aqueous Si-Si cleavage reaction between HF and the SiH2(SiH3)-SiH3 cluster model of silicon, direct mechanism with no adduct intermediate, 4 additional explicit waters, etchant concentration 1 mol/L by ωB97M-V/SMD//B3LYP-D4 (remark: this method missed its lab check) => gas-phase electronic part of the Gibbs energy barrier at 25 °C 109.5 kJ/mol, continuum solvation part of the Gibbs energy barrier at 25 °C -48.2 kJ/mol, zero-point part of the Gibbs energy barrier at 25 °C -3.1 kJ/mol, thermal enthalpy part of the Gibbs energy barrier at 25 °C 2.1 kJ/mol, entropic (-TΔS) part of the Gibbs energy barrier at 25 °C 46.9 kJ/mol
Si–O bond cleavage in Si(OSiH3)F2-OSiH3 (a cluster model of SiO2) by HF2⁻ in aqueous solution, no explicit water beyond the model, etchant concentration 1 mol·L⁻¹, associative mechanism by ωB97M-V/SMD//B3LYP-D4 (remark: this method missed its lab check; with so few waters the barrier may be far off) => gas-phase electronic part of the Gibbs energy barrier at 25 °C 103.6 kJ/mol, continuum solvation part of the Gibbs energy barrier at 25 °C -32.4 kJ/mol, zero-point part of the Gibbs energy barrier at 25 °C -7.8 kJ/mol, thermal enthalpy part of the Gibbs energy barrier at 25 °C -2.6 kJ/mol, entropic (-TΔS) part of the Gibbs energy barrier at 25 °C 7.1 kJ/mol
the aqueous cleavage of the Zn-O bond of Zn(OH)(H2O)2-OZn(OH)(H2O)2 (a cluster model of an oxide of In, Ga, Zn or Sn, such as IGZO or ITO) by H2O2 (keeping its O-O bond), 3 further explicit waters, etchant at 1 mol/L, a path on which the metal first binds the new group by ωB97M-V/SMD//B3LYP-D4 (remark: this method missed its lab check; the metal has fewer neighbors than in many solids, so may react far more easily than its film; the metal may hold too few waters; ωB97M-V's barriers on metals are below measured ones; forms with a further bridge, which can be much lower, were left out) => gas-phase electronic part of the Gibbs energy barrier at 25 °C 15.2 kJ/mol, continuum solvation part of the Gibbs energy barrier at 25 °C 13.5 kJ/mol, zero-point part of the Gibbs energy barrier at 25 °C 0.3 kJ/mol, thermal enthalpy part of the Gibbs energy barrier at 25 °C -3.7 kJ/mol, entropic (-TΔS) part of the Gibbs energy barrier at 25 °C 5.6 kJ/mol
Ge–Si bond cleavage in Ge(SiH3)(OH)2-SiH3 (a cluster model of SiGe) by OH⁻ in aqueous solution, explicit solvation by 2 further H2O, 1 mol dm⁻³ etchant, by an associative mechanism by ωB97M-V/SMD//B3LYP-D4 (remark: this method missed its lab check; ωB97M-V's barriers for Ge and SiGe are far above those from measured etch rates) => gas-phase electronic part of the Gibbs energy barrier at 25 °C -85.9 kJ/mol, continuum solvation part of the Gibbs energy barrier at 25 °C 105.7 kJ/mol, zero-point part of the Gibbs energy barrier at 25 °C -3.2 kJ/mol, thermal enthalpy part of the Gibbs energy barrier at 25 °C -0.4 kJ/mol, entropic (-TΔS) part of the Gibbs energy barrier at 25 °C 48.0 kJ/mol